CHGNet 0.3.0+D3(BJ) (machine-learned potential) gives berlinite (AlPO4) (P3121) (+0.8% biaxial strain in the (0001) plane) an energy relative to the unstrained cell of 0.230 meV/atom and a mean in-plane stress, positive in tension of 0.353 GPa. GGA-PBE predicts that half-Heusler ZrCoBi (-1% uniaxial strain parallel to [001]) has an energy relative to the unstrained cell of 1.366 meV/atom and a uniaxial stress, positive in tension of -2.174 GPa. CHGNet 0.3.0+D3(BJ) (machine-learned potential) predicts that half-Heusler ScAuSn (F-43m, cubic) (+3% uniaxial strain parallel to [001]) has an energy relative to the unstrained cell of 0.566 meV/atom and a uniaxial stress, positive in tension of 0.294 GPa. PET-OMAD-S (machine-learned potential) predicts that alpha-trizinc diphosphide (-1.6% (001) biaxial strain) has an energy relative to the unstrained cell of 3.103 meV/atom and a mean in-plane stress, positive in tension of -1.770 GPa.